First-principles data

Au2TeS in Cm, at 300 K by r²SCAN+rVV10 → lattice thermal conductivity 5.3 W/(m K), isotopically pure lattice thermal conductivity 5.3 W/(m K), lattice thermal conductivity in 100 nm grains 3.7 W/(m K), lattice thermal diffusivity 3.2 mm²/s, isochoric heat capacity 1.63 MJ/(m³ K), heat capacity weighted anharmonic linewidth percent of frequency 0.88
GaTaO4 in C2/m by r²SCAN → strongest infrared line 490 cm-1, strongest infrared line's intensity 1293 km/mol, total infrared intensity 6490 km/mol, highest polar longitudinal frequency 1029 cm-1
orthorhombic Zn₂(SeO₃)F₂ in Pnma, #62 by r²SCAN → highest mode slope 3.9 cm-1/GPa, highest mode Gruneisen parameter 0.37, least Gruneisen parameter of modes from 50 cm-1 0.1, bulk modulus 80 GPa
Ba2GeO4 in Pnma, at 600 K by r²SCAN → median free path (heat carriers) 5.2 nm, median speed (heat carriers) 1.8 km/s, median lifetime (heat carriers) 2.9 ps